| Crystal | Case | Method | Remark | Result |
|---|---|---|---|---|
| a-HfO2 (6.7 OH/nm²) | reaction O-H* + HfCl4 → O-HfCl3* + HCl at a full inhibitor layer of hexanethiol (bound by HexSH + OH* → C6H13S* + H2O; 4.2 per nm²), 1.19 nm² periodic slab model | r2SCAN+rVV10 | not checked against measurements; from a constrained structure, not a true saddle; one patch of a glass that a learned potential made; the true top may be higher | transition-state energy relative to the separated reactants 0.36 eV; barrier height measured from the adsorbed state 1.12 eV; change in transition-state energy due to the inhibitor (inhibited − uninhibited, most favorable site on each) 2.01 eV |
| a-SiO2 (4.1 OH/nm²) | reaction O-H* + Ru(EtCp)(dmpd) → O-Ru(EtCp)* + Hdmpd (Ru(EtCp)(dmpd) = (2,4-dimethylpentadienyl)(ethylcyclopentadienyl)ruthenium) at a full inhibitor layer of butylphosphonic acid (bound by BuPO3H2 + OH* → PC4H10O3* + H2O; 3.4 per nm²), less one molecule per cell,, 1.45 nm² periodic slab model | ωB97M-V//r2SCAN+rVV10 | not checked against measurements; an unconfirmed saddle; one patch of a glass that a learned potential made; the slab has a lower form | transition-state energy relative to the separated reactants 0.65 eV; barrier height measured from the adsorbed state 1.72 eV; change in transition-state energy due to the inhibitor (inhibited − uninhibited, most favorable site on each) 1.10 eV |
| clean (111) facet of Cu | reaction [C4H9S]* + AlMe3 → Me* + [C4H9S]AlMe2 (AlMe3 = trimethylaluminium) at a full inhibitor layer of butanethiol (bound by BuSH → C4H9S* + ½ H2; 6.1 per nm²), 1.48 nm² periodic slab model | r2SCAN+rVV10 | not checked against measurements; a higher saddle may lie on the way; from a constrained structure, not a true saddle | transition-state energy relative to the separated reactants 2.43 eV; barrier height measured from the adsorbed state 2.74 eV |
| clean (110) facet of W | reaction [C3H9O3Si]* + Hf(NMe2)4 → NMe2* + [C3H9O3Si]Hf(NMe2)3* (Hf(NMe2)4 = tetrakis(dimethylamido)hafnium) at a full inhibitor layer of trimethoxy(phenyl)silane (bound by SiPh(OMe)3 → SiC9H13O3* + ½ H2; 1.3 per nm²), 1.48 nm² periodic slab model | rev-vdW-DF2//r2SCAN+rVV10 | not checked against measurements; from a constrained structure, not a true saddle | transition-state energy relative to the separated reactants 0.39 eV; barrier height measured from the adsorbed state 1.32 eV |
| clean (0001) facet of Ru | reaction HfCp(NMe2)3 → Hf(C5H5)(NMe2)2* + NMe2* (HfCp(NMe2)3 = (cyclopentadienyl)tris(dimethylamido)hafnium) at a full inhibitor layer of bis(dimethylamino)dimethylsilane (bound by SiMe2(NMe2)2 → SiC6H17N2* + ½ H2; 1.9 per nm²), 1.57 nm² periodic slab model | rev-vdW-DF2//r2SCAN+rVV10 | not checked against measurements; an unconfirmed saddle; the inhibitors move aside, over an unknown barrier | transition-state energy relative to the separated reactants 2.32 eV; barrier height measured from the adsorbed state 2.98 eV; change in transition-state energy due to the inhibitor (inhibited − uninhibited, most favorable site on each) 4.10 eV |
| non-crystalline Si3N4 with 4.3 surface NH2 and 4.3 surface NH per square nanometer | reaction N-H* + Ru(EtCp)2 → N-Ru(EtCp)* + EtCpH (Ru(EtCp)2 = bis(ethylcyclopentadienyl)ruthenium) at a full inhibitor layer of 2,2,6,6-tetramethyl-3,5-heptanedione (enol) (bound by Hthd + NH2* → C11H19O2* + NH3; 1.7 per nm²), 1.16 nm² periodic slab model | HSE06-D3(BJ)//r2SCAN+rVV10 | not checked against measurements; from a constrained structure, not a true saddle; its edge-sharing tetrahedra may be unusually reactive; one patch of a glass that a learned potential made; the slab has a lower form | transition-state energy relative to the separated reactants 7.90 eV; barrier height measured from the adsorbed state 8.71 eV; change in transition-state energy due to the inhibitor (inhibited − uninhibited, most favorable site on each) 6.23 eV |
| a-Al2O3 (7.2 OH/nm²) | reaction Mo(CO)6 → Mo(CO)5* + CO at a full inhibitor layer of pivalic acid (bound by tBuCOOH + OH* → C5H9O2* + H2O; 3.6 per nm²), less one molecule per cell,, 1.11 nm² periodic slab model | r2SCAN+rVV10 | not checked against measurements; one patch of a glass that a learned potential made; the slab has a lower form | transition-state energy relative to the separated reactants 1.43 eV; barrier height measured from the adsorbed state 1.95 eV; ΔE_r for forming the adsorbed products from the non-interacting reactants 1.33 eV; net reaction energy with reactants and products at infinite separation 1.17 eV |
| pristine (100) surface of TiN | reaction [C6H6N]* + WCl5 → Cl* + [C6H6N]WCl4 at a full inhibitor layer of aniline (bound by aniline → C6H6N* + ½ H2; 4.5 per nm²), 1.78 nm² periodic slab model | rev-vdW-DF2//r2SCAN+rVV10 | not checked against measurements; an inhibitor lifts off the surface, over an unknown barrier; from a constrained structure, not a true saddle | transition-state energy relative to the separated reactants -1.18 eV |
| a-TiO2 (4.1 OH/nm²) | reaction O-[C5H13O2Si]* + MoCl5 → O-MoCl4* + [C5H13O2Si]Cl at a full inhibitor layer of trimethoxy(propyl)silane (bound by Si(nPr)(OMe)3 + H* → SiC5H13O2* + CH4O; 2.0 per nm²), 1.46 nm² periodic slab model | HSE06-D3(BJ)//r2SCAN+rVV10 | not checked against measurements; an unconfirmed saddle; one patch of a glass that a learned potential made | transition-state energy relative to the separated reactants 0.75 eV; barrier height measured from the adsorbed state 1.62 eV |
| amorphous Si2N2O | reaction Si-N + H2O → Si-OH + H-N of one molecule with one Si-N bond, at one 1.87 Å bond picked for a low product, with the attacked Si bonded to 1 O and 3 N, and the leaving N to 3 Si at angles of 89° and 153° to the bond | r2SCAN on r2SCAN+rVV10 geometries | barely checked against measurements; a learned potential made the glass; probably about 0.2 eV too low, to judge by coupled cluster on molecules; the highest of 2 saddles; a higher saddle may lie on the way | TS energy (relative to the isolated molecule and bare glass) 0.89 eV; E_TS − E(lowest state of the molecule beside the bond) 1.14 eV |
| Cu2O(100) surface bearing 5.6 bridging OH groups per nm², representing the native oxide of copper | reaction [C5H7O2]* + HfCl4 → Cl* + [C5H7O2]HfCl3* at a full inhibitor layer of acetylacetone (enol) (bound by Hacac + OH* → C5H7O2* + H2O; 2.8 per nm²), 1.43 nm² periodic slab model | optB88-vdW//r2SCAN+rVV10 | not checked against measurements; from a constrained structure, not a true saddle | transition-state energy relative to the separated reactants -0.05 eV; barrier height measured from the adsorbed state 0.40 eV |
| amorphous-phase ZrSiO4 | reaction Zr-O + H2O → Zr-OH + H-O of one molecule with one Zr-O bond, averaged over 3 representative bonds | r2SCAN on r2SCAN+rVV10 geometries | barely checked against measurements; a learned potential made the glass; probably about 0.2 eV too low, to judge by coupled cluster on molecules; the search is unsure in glasses with a metal; at some sites the attacked bond doesn't fully break; at some sites a higher saddle may lie on the way; at some sites it includes a lasting rearrangement of the glass | TS energy (relative to the isolated molecule and bare glass) 1.42 eV |
| amorphous-phase Ta2O5 | reaction Ta-O + HF → Ta-F + H-O of one molecule with one Ta-O bond, averaged over 2 representative bonds | rev-vdW-DF2 on r2SCAN+rVV10 geometries | barely checked against measurements; a learned potential made the glass; probably about 0.2 eV too low, to judge by coupled cluster on molecules; the search is unsure in glasses with a metal; many such bonds gave no path; the molecule may have easier ways to react; at some sites the attacked bond doesn't fully break; at some sites a higher saddle may lie on the way | TS energy (relative to the isolated molecule and bare glass) 1.46 eV |